Hf₃PbC₂Ge₂ [No. 35] / PBE / electronic DOS in a window of about ±0.2 eV centered on the Fermi energy 0.603 states/eV per atom
rhenium tetraboride [No. 71], +2.25% (010) biaxial strain / PBEsol / electronic DOS in a window of about ±0.2 eV centered on the Fermi energy 0.224 states/eV per atom
BaIn₂Al₂ intermetallic [No. 44], +1.2% (001) biaxial strain / r²SCAN+D3(BJ) / electronic DOS in a window of about ±0.2 eV centered on the Fermi energy 0.257 states/eV per atom
Ga₂NI [No. 187] / rVV10 / electronic DOS in a window of about ±0.2 eV centered on the Fermi energy 0.184 states/eV per atom
In₂PSb [No. 160] / r2SCAN (remark: doubtful) / electronic DOS in a window of about ±0.2 eV centered on the Fermi energy 0.022 states/eV per atom
zirconium titanium indium carbide (Zr₃Ti₃In₂C₂) [No. 47] / LAK / electronic DOS in a window of about ±0.2 eV centered on the Fermi energy 0.672 states/eV per atom
1T-tantalum diselenide [No. 164], -4.5% (0001) biaxial strain / r²SCAN+rVV10 / electronic DOS in a window of about ±0.2 eV centered on the Fermi energy 0.439 states/eV per atom / Fermi velocity averaged over the Fermi surface 6.384 10⁵ m/s / strain energy 51.11 meV atom⁻¹ / average in-plane stress (σ_xx + σ_yy)/2 (tensile > 0) -8.611 GPa
Pb2NbZrO6 [P4/mmm] / PBE / electronic DOS in a window of about ±0.2 eV centered on the Fermi energy 0.363 states/eV per atom
magnesium cadmium tin selenide (MgCdSn₂Se₄) [No. 65], [001] axis strained uniaxially by +1.6% / PBE+D3(BJ) / electronic DOS in a window of about ±0.2 eV centered on the Fermi energy 0.143 states/eV per atom
zinc germanium nitride [No. 187] / LDA (remark: doubtful: the k-mesh, or the interpolation on it, may be too coarse) / electronic DOS in a window of about ±0.2 eV centered on the Fermi energy 0.333 states/eV per atom
tungsten molybdenum oxide (WMoO₆) [No. 123], P = 2.5 GPa / PBEsol / electronic DOS in a window of about ±0.2 eV centered on the Fermi energy 0.083 states/eV per atom
ThY [Pm-3m] / PBEsol / electronic DOS in a window of about ±0.2 eV centered on the Fermi energy 1.564 states/eV per atom / Fermi velocity averaged over the Fermi surface 3.502 10⁵ m/s
LuCoTeSe [P3m1] / PBE / electronic DOS in a window of about ±0.2 eV centered on the Fermi energy 0.698 states/eV per atom / Fermi velocity averaged over the Fermi surface 3.349 10⁵ m/s
WSiC₂ [No. 160] / optB88-vdW / electronic DOS in a window of about ±0.2 eV centered on the Fermi energy 0.392 states/eV per atom / Fermi velocity averaged over the Fermi surface 3.395 10⁵ m/s
hcp magnesium / vdW-DF-cx / electronic DOS in a window of about ±0.2 eV centered on the Fermi energy 0.367 states/eV per atom
TiCuSn intermetallic [No. 186] / PBE (remark: doubtful) / electronic DOS in a window of about ±0.2 eV centered on the Fermi energy 0.507 states/eV per atom
NiO [P42/mnm] / r2SCAN / electronic DOS in a window of about ±0.2 eV centered on the Fermi energy 1.077 states/eV per atom
hafnium zirconium nitride (Hf₃Zr₂N₅) [No. 71] / r2SCAN / electronic DOS in a window of about ±0.2 eV centered on the Fermi energy 0.279 states/eV per atom
Eu2MgO3 [Immm], -2.4% biaxial strain in the (010) plane, other dimensions held / PBEsol / electronic DOS in a window of about ±0.2 eV centered on the Fermi energy 0.562 states/eV per atom / electron spin polarization in an energy window around E_F 87.80 % / maximum local spin moment 6.585 Bohr magnetons / strain energy 16.99 meV atom⁻¹ / average in-plane stress (σ_xx + σ_yy)/2 (tensile > 0) -8.554 GPa
HfN [P63/mmc], -3% biaxial strain in the (0001) plane, other dimensions held / LDA / electronic DOS in a window of about ±0.2 eV centered on the Fermi energy 0.268 states/eV per atom
palladium nickel silicide (PdNiSi₄) [No. 166] / r2SCAN / electronic DOS in a window of about ±0.2 eV centered on the Fermi energy 0.313 states/eV per atom
Mn2Cu3 [C2/m], +3% biaxial strain in the (001) plane / PBEsol / electronic DOS in a window of about ±0.2 eV centered on the Fermi energy 0.713 states/eV per atom / electron spin polarization in an energy window around E_F -30.24 % / maximum local spin moment 3.127 Bohr magnetons / strain energy 8.430 meV atom⁻¹ / average in-plane stress (σ_xx + σ_yy)/2 (tensile > 0) 3.543 GPa
NiCu₃ intermetallic [No. 221] / LDA / electronic DOS in a window of about ±0.2 eV centered on the Fermi energy 0.523 states/eV per atom / Fermi velocity averaged over the Fermi surface 4.519 10⁵ m/s
HfTi₃CN₃ [No. 160], +4.5% (0001) biaxial strain / optB88-vdW / electronic DOS in a window of about ±0.2 eV centered on the Fermi energy 0.392 states/eV per atom
Ta3Mo3N4 [P4mm], +4.5% shear strain between [110] and [001] / PBE (remark: doubtful) / electronic DOS in a window of about ±0.2 eV centered on the Fermi energy 0.321 states/eV per atom
Zr2TaNbN4 [Pmm2], +2% biaxial strain in the (001) plane, other dimensions held / r²SCAN+rVV10 / electronic DOS in a window of about ±0.2 eV centered on the Fermi energy 0.323 states/eV per atom
MnFePd₃Ni₃ intermetallic [No. 38], +1.5% (001) biaxial strain / RPBE / electronic DOS in a window of about ±0.2 eV centered on the Fermi energy 0.733 states/eV per atom / electron spin polarization in an energy window around E_F -53.67 % / maximum local spin moment 3.772 Bohr magnetons / strain energy 3.252 meV atom⁻¹ / average in-plane stress (σ_xx + σ_yy)/2 (tensile > 0) 2.577 GPa
V6GeGa [Pm-3] / PBE / electronic DOS in a window of about ±0.2 eV centered on the Fermi energy 1.550 states/eV per atom / electron spin polarization in an energy window around E_F -14.26 % / maximum local spin moment 0.224 Bohr magnetons
CuSb2GaSe5 [P3m1] / PW91 / electronic DOS in a window of about ±0.2 eV centered on the Fermi energy 0.200 states/eV per atom
rhombohedral antimony / PBE (remark: doubtful) / electronic DOS in a window of about ±0.2 eV centered on the Fermi energy 0.065 states/eV per atom
gold manganese phosphide (AuMnP) [No. 189], same cell size and shape as CuMnP / PBEsol / electronic DOS in a window of about ±0.2 eV centered on the Fermi energy 0.442 states/eV per atom / electron spin polarization in an energy window around E_F -63.67 % / maximum local spin moment 1.398 Bohr magnetons
Hf₂Ti₄CN [No. 164] / PBE / electronic DOS in a window of about ±0.2 eV centered on the Fermi energy 0.806 states/eV per atom